HZO (space group Pc), tungsten replacing hafnium (W(Hf)), polar orthorhombic phase, Hf and Zr in alternate (001) planes, charge +1, spin 1/2, about C1 symmetry, nucleus: W with 7 O at 1.93 to 2.21 Å, part of the defect and with the most spin / HSE06 (remark: transition-metal guests' couplings missed their lab check; much of the isotropic part may be the PAW potential's error; the PAW potential made test molecules' isotropic parts too large; the orbital term is left out, and may be large; the isotropic part lacks core polarization; in a test radical the isotropic part was over 25% off the all-electron value) / ¹⁸³W hyperfine tensor principal value of smallest magnitude -114 MHz / principal ¹⁸³W hyperfine coupling constant (second largest in magnitude) -169 MHz / A(¹⁸³W) principal value (largest in magnitude) -243 MHz